Computed values

tetragonal Ba5Y8Mn4O21 [I4/m] by r2SCAN+U → bulk modulus B_0 124 GPa
triclinic LiMg15Ge16Sb31S [P1] by HSEsol → calculated electronic band gap 0.78 eV
RbV4O10 [C2/m] by r2SCAN (remark: the magnetic order is undecided) → magnetic moment per atom 0.00 Bohr magnetons per atom
orthorhombic K2MgTe2 [Ibam], Na dopant on a Mg site (Na_Mg) by the study of a defect (r2SCAN, against HSE06's band edges, with one trapped carrier's self-interaction removed) → formation energy of the dopant with the Fermi level at midgap 0.00 eV